Computed values

Helium hopping between interstitial positions in orthorhombic Si₂N₂O (neutral) was studied in RPA+ on r2SCAN's orbitals (remark: this method missed its lab check), where its [0 0 1] migration barrier equals 0.24 eV.
Vanadium hopping between interstitial positions in AlAs (neutral, unpaired electrons: 5) was studied in r2SCAN meta-GGA, where its Em (3D) equals 1.02 eV.
Vac_O migration in fluorite-type ThO₂ (+2 charge state) was studied in HSE06 hybrid DFT (remark: not checked against measurements), where its activation energy for one nearest-neighbor hop (2.80 Å) equals 0.61 eV.
N migration by the interstitial mechanism in MgO (rock-salt, charge +1, unpaired electrons: 2) was studied in r2SCAN meta-GGA (remark: this method missed its lab check), where its Em (3D) equals 2.39 eV.